[PET-MAD-S 1.6+D3(BJ) (machine-learned potential)] K2TaSCl5 in I4mm: lowest zone-center optical phonon frequency (negative if imaginary) = -46.85 1/cm